Calculated properties

- Ag-Cd compound Ag2Cd in No. 71, +1.2% biaxial strain in the (001) plane: DFT-PBE longest distance from Cd to its first shell of neighbours 3.084 Å, strain normal to the (001) plane -1.155 %
- CdPTe3 in No. 12, -4.5% biaxial strain in the (001) plane: PBE+D3(BJ) longest distance from Cd to its first shell of neighbours 2.957 Å, strain normal to the (001) plane 2.435 %
- lead cadmium telluride Pb5CdTe6 in No. 12, +2% uniaxial strain along [100]: DFT-PBEsol longest distance from Cd to its first shell of neighbours 3.100 Å, mean transverse strain -0.676 %
- cadmium indium gallium oxide CdInGaO4 in No. 74, -1.5% biaxial strain in the (100) plane: DFT-PBE longest distance from Cd to its first shell of neighbours 2.202 Å, strain normal to the (100) plane 1.517 %
- CdHgSeTe in No. 25: DFT (r2SCAN) longest distance from Cd to its first shell of neighbours 2.821 Å
- cadmium manganese telluride Cd2MnTe3 in No. 8, +1% uniaxial strain along [010]: DFT-PBEsol longest distance from Cd to its first shell of neighbours 2.808 Å, mean transverse strain -0.360 %
- cadmium mercury telluride CdHg2Te3 in No. 5, -0.75% uniaxial strain along [100]: DFT-PBEsol longest distance from Cd to its first shell of neighbours 2.909 Å, mean transverse strain 0.208 %
- MgCd4Te5 in Imm2: DFT-PBE longest distance from Cd to its first shell of neighbours 2.870 Å
- Cd2ZnSeTe2 in Imm2: DFT (LDA) longest distance from Cd to its first shell of neighbours 2.753 Å
- Cd3Zn5 in Pmm2: DFT-PBEsol longest distance from Cd to its first shell of neighbours 3.040 Å
- Mg2CdPb in Pmm2, -3% biaxial strain in the (100) plane: DFT-PBE longest distance from Cd to its first shell of neighbours 3.586 Å, strain normal to the (100) plane 6.366 %
- Cd3Se2Te in No. 36, +1% biaxial strain in the (010) plane: DFT-PBEsol longest distance from Cd to its first shell of neighbours 2.813 Å, strain normal to the (010) plane -0.858 %
- cadmium mercury zinc selenide CdHgZnSe3 in No. 44: DFT-PBEsol longest distance from Cd to its first shell of neighbours 2.624 Å
- cadmium manganese zinc telluride CdMn2ZnTe4 in No. 8, -1% biaxial strain in the (001) plane: DFT-PBEsol longest distance from Cd to its first shell of neighbours 2.811 Å, strain normal to the (001) plane 1.240 %
- ordered Cd0.8Hg0.2Te in No. 44, +1.5% uniaxial strain along [100]: DFT (r2SCAN) longest distance from Cd to its first shell of neighbours 2.849 Å, mean transverse strain -0.509 %
- CdZn3SO3 in No. 6, -0.75% biaxial strain in the (001) plane: DFT-PBEsol longest distance from Cd to its first shell of neighbours 2.562 Å, strain normal to the (001) plane 0.778 %